LAK run on FeTaO₄ (space group C2/m) finished: largest spin moment on one atom = 4.184 μB; vs expt.: FeTaO4 (P42/mnm): ordered moment 2.96 μB (for Fe, 77 K)
r2SCAN+SOC run on Ag₂HgI₄ (space group I-42m), (101) slab, 17.0 Å slab (remark: doubtful: it includes the strain energy of another functional's geometry) finished: surface energy = 0.1 J/m²
HSE run on ScMnRh₂ (space group Fm-3m), (110) slab, 4.4 Å slab finished: magnetic moment = 1.3 μB per atom
HSE run on Ba₂WO₃F₄ (space group Cc), P_O center (site 2 of 3), 1 of 12 replaced finished: lattice constant a = 11.74 Å, lattice constant b = 9.572 Å, lattice constant c = 7.206 Å, mean distance from the doped site to its nearest neighbour = 2.277 Å, change in volume per atom = 3.261 %
GGA-PBEsol run on Y₆PSe₃S₂ (space group C2/m), (010) slab, 11.8 Å slab finished: surface energy = 1.1 J/m²
r²SCAN run on Zn₄S₃Te (space group Amm2) finished: calculated widest gap near the Fermi level = 1.183 eV, calculated gap between filled and empty levels = 1.183 eV
HSE run on Ti₁₀CuSb₅ (space group C2), neutral V_Ti center (15-fold site), cell size N_atoms = 32 finished: density of states within about 0.4 eV of the Fermi level = 0.600 states/eV per atom
GGA-PBEsol run on Pb2FeBiO6 (space group C2/m), (010) surface, 5.7 Å film (remark: not the ground state) finished: largest spin moment on one atom = 1.912 μB
HSE run on SrLaO (space group P-1), neutral La vacancy (site 2 of 2), 36-atom cell, from the pure elements (remark: doubtful: it includes the strain energy of another functional's geometry) finished: formation energy = 2.3 eV
SCAN run on Rh₃PtGa₂ (space group P2/m), neutral Oᵢ center, supercell size: 24 atoms, reference: pure elements (remark: doubtful: it includes the strain energy of another functional's geometry) finished: formation energy = 0.5 eV
TM run on HgZnS2 (space group Pna21) finished: calculated band gap = 0.8 eV
r2SCAN+SOC run on ScZr₃Cu₄ (space group P4/mmm), (110) slab, 11.3 Å slab (remark: doubtful: it includes the strain energy of another functional's geometry) finished: surface energy = 1.6 J/m²
HISS run on NbMoS₂Se₂ (space group C2/m), sheet, 2 monolayers finished: calculated band gap = 0.0 eV
PET-OMAD-S (machine-learned potential) run on InGa₂Al₃P₆ (space group C2) (remark: without LO-TO splitting) finished: highest zone-center phonon = 429 cm⁻¹
r²SCAN run on Sc₆PAs₅ (space group C2/m), Ge_As center (site 3 of 3), 1 of 20 replaced finished: lattice constant a = 6.676 Å, lattice constant b = 11.56 Å, lattice constant c = 6.677 Å, mean distance from the doped site to its 6 nearest neighbours = 2.726 Å, change in volume per atom = 0.147 %
r2SCAN+rVV10 run on HfNb₂Te₆ (space group C2/m) finished: volume = 28 Å³ per atom
GGA-PBEsol run on RuRhCoAl₃ (space group P3m1), (11-20) slab, 8.3 Å slab finished: surface energy = 2.5 J/m²
r2SCAN+rVV10 run on L21 MnCo₂Ge, Zn_Mn center, 1 of 8 replaced finished: substitution energy = 1.4 eV
r²SCAN run on Bi₂Se₂Te (space group Immm), (100) slab, 8.5 Å slab finished: ionization energy = 5.4 eV
r²SCAN run on Mg₂PdO₄ (space group Cmmm), Ir_Pd center, 1 of 4 replaced finished: substitution energy = -0.2 eV
r²SCAN run on Zr₃W₃Al₂C₄ (space group P3m1), Ti_Zr center (site 2 of 3), 1 of 12 replaced finished: lattice constant a = 3.136 Å, lattice constant c = 19.14 Å, mean distance from the doped site to its 6 nearest neighbours = 2.246 Å, change in volume per atom = -0.895 %
OFR2 run on PtPd₃Te₄Se₄ (space group Cm) (remark: doubtful: it includes the strain energy of another functional's geometry) finished: energy of mixing from PtPd3Te8 and PtPd3Se8 in the C2/m structure = 0.988 meV/atom
HSE run on Hf₄Zr₂VSb₂ (space group Amm2) finished: formation energy = -0.4 eV per atom
rVV10 run on UAu₂Al₂ (space group Cmme), (110) slab, 4.3 Å slab (remark: not the ground state) finished: magnetic moment = 0.6 μB per atom